First-principles data

- Ag3Cu, (0001) slab, thickness ≈ 9 Å, Zn substituted for the outermost Ag: HSE06 calculated band gap 0.00 eV
- Fe3Pt5CoNi [Pm]: MACE-MPA-0 (machine-learned potential) shear modulus (Hill average) 90.68 GPa, Young's modulus (Hill average) 238.1 GPa, highest zone-centre vibration of the computed cell 205.4 cm⁻¹, energy of mixing from Fe3Pt5Ni2 and Fe3Pt5Co2 in the P2/m structure 0.774 meV/atom, Poisson's ratio (Hill average) 0.313, longitudinal speed of sound in a polycrystal 4.697 km/s
- Y4ScP5 [I4/m], neutral O interstitial defect (O_i), 30-atom cell, μi = μi(pure element): r²SCAN formation energy -2.03 eV
- Li2MgTiO4 [I-4m2]: PBEsol lowest optical phonon at the zone centre (negative if imaginary) -112.9 cm⁻¹
- Ba5InAl5 [P-6m2], neutral C interstitial defect (C_i), 33-atom cell, μi = μi(pure element): r²SCAN formation energy 1.27 eV
- TiMoAl4 [I-4m2], substitutional Mn on the Mo site (MnMo), 1 in every 4 substituted: PBEsol density of states within about 0.4 eV of the Fermi level 0.589 states/eV per atom, spin polarisation near the Fermi level -4.81 %, net spin moment of the cell 2.446 μB, largest spin moment on one atom 2.587 μB
- CoAu3Al6 [P3m1], substitutional Cu on the Au site (CuAu) (next to 7 Al), 1 in every 12 substituted: BEEF-vdW substitution energy 0.27 eV
- Pd3Se (100) [Cmcm], t_film = 7.7 Å: TM work function 4.25 eV
- Co21B6Ge2 [Fm-3m]: PBEsol lattice constant a 10.30 Å [experiment: a = 10.499 Å (Cr23C6 type (tau))]
- SrPdZnGe2 (100) [I-4m2], t_film = 8.5 Å: PBEsol surface energy 1.05 J/m²
- YCo2In [Pmma], substitutional Al on the In site (AlIn), 1 in every 8 substituted: HSE06 density of states within about 0.4 eV of the Fermi level 0.317 states/eV per atom, spin polarisation near the Fermi level 28.78 %, net spin moment of the cell 30.18 μB, largest spin moment on one atom 2.169 μB
- UIr2Ge2 (100) [P4/nmm], t_film = 6.2 Å: HSE06 (remark: not the ground state) net magnetic moment 0.42 μB per atom
- KInGe2O6 (001) [C2/c], t_film = 10.9 Å: HSE06 calculated band gap 3.03 eV
- Ge2SnClF7 [Cm]: r2SCAN+rVV10 mean electron effective mass 1.02 electron masses
- MgY2Cu2 [P4/mbm], neutral interstitial Y (Y_i), 30-atom cell, μi = μi(pure element): r2SCAN+D3(BJ)-ATM (remark: doubtful) formation energy 1.86 eV
- Rb2NiSb2 (100) [Cmcm], t_film = 11.0 Å: HISS+SOC (remark: doubtful: the gap is so narrow that the bands may be crossed or inverted) calculated smallest direct gap 0.298 eV
- La6GeAs3S2 [P-1], substitutional Si on the As site (SiAs) (site 2 of 2), 1 in every 9 substituted: r²SCAN substitution energy 2.39 eV
- Ta2Mn3Si [P63/mmc], (10-10) surface, 4.2 Å film: r²SCAN (remark: doubtful) surface energy 2.94 J/m²
- Ga5N2P3 [Cm]: HSEsol calculated gap between filled and empty levels 0.138 eV
- Hf2MoPd (110) [Fm-3m], t_film = 4.6 Å: PBEsol work function 4.20 eV
- Sc3Co2Si3 [Cmcm], substitutional Zn on the Si site (ZnSi) (next to 3 Co, 5 Sc and 1 Si), 1 in every 18 substituted: r2SCAN+SOC density of states within about 0.4 eV of the Fermi level 0.599 states/eV per atom
- K2MnCl6 [Fm-3m], Se substituting for Cl, 1 in 24: HSE06 net spin moment of the cell 15 μB, largest spin moment on one atom 3.527 μB
- ordered Mg0.4Zn0.6S0.6Te0.4 [R3m]: PET-OMAD-S (machine-learned potential) shear modulus (Hill average) 9.51 GPa, Young's modulus (Hill average) 26.95 GPa, elastic constant C11 87.09 GPa, elastic constant C12 44.34 GPa, elastic constant C13 33.74 GPa, elastic constant C33 91.20 GPa
- Heusler MnCo2Si, substitutional In on the Co site (InCo), 25% In-doped: TASK density of states within about 0.4 eV of the Fermi level 0.454 states/eV per atom, spin polarisation near the Fermi level -8.57 %, net spin moment of the cell 9.261 μB, largest spin moment on one atom 3.818 μB